Calculated properties

r2SCAN predicts that InAlP₂(P-4m2):Si_P 3.12%, 6.8×10²⁰ cm⁻³ (ordered alloy, periodic array of neutral dopants, at the undoped r2SCAN lattice, site symmetry mm2) (remark: not checked against measurements) has a ⟨d_NN⟩ around Si of 2.513 Å, a minimum nearest-neighbour distance of Si of 2.422 Å, a d_max(Si–NN) of 2.603 Å, a Si displacement from the substitutional site of 0.09 Å, a total spin moment per impurity of 0.96 Bohr magnetons and a mean nearest-neighbour distance at the substitution site in the pristine host of 2.463 Å.

r2SCAN predicts that GaAlAs2 (P-4m2) with Si on 3.12% of the Al sites (3.4×10²⁰ cm⁻³) (ordered alloy, periodic array of neutral dopants, at the undoped r2SCAN lattice, site symmetry -42m) (remark: not checked against measurements) has a ⟨d_NN⟩ around Si of 2.398 Å, a Si displacement from the substitutional site of 0.00 Å and a mean nearest-neighbour distance at the substitution site in the pristine host of 2.454 Å.